the reaction AlH3(N(CH3)3)* → AlH3* + N(CH3)3* on Ir(111) precovered with 2.5 Me-amd per nm² (1.61 nm² cell, Me-amd: N,N'-dimethylacetamidinate) was studied in r2SCAN+rVV10//rev-vdW-DF2 (remark: the same calculation in rev-vdW-DF2 missed its lab check on clean surfaces' barriers; the barrier may be too high, as the path starts above the reactants' lowest state; the clean surface's cell may differ in width; the clean surface's value is doubtful), where its ΔE_a,app (covered − clean), with gas-phase reference states equals 0.73 eV. H2O* + Cl* → HCl* + OH* on Mo(110) (8.9 Cl/nm² precoverage) (1.12 nm² of surface per periodic cell) was studied in optB88-vdW//rev-vdW-DF2 (remark: the same calculation in rev-vdW-DF2 missed its lab check on clean surfaces' barriers; the layer rearranges into a higher form than its reference, and a lower one may exist; it binds differently on the clean surface; the clean surface's value is doubtful), where its ΔE_a,app (covered − clean), with gas-phase reference states equals 1.34 eV. Within RPBE//rev-vdW-DF2, HCOOH(a) → CHOH(a) + O(a) on Ru(0001) precovered with 1.3 1,5-COD/nm² (1.59 nm² cell, cod: 1,5-cyclooctadiene) (remark: the clean surface's cell may differ in width) is found to have a ΔE_a,app (covered − clean), with gas-phase reference states of 0.12 eV.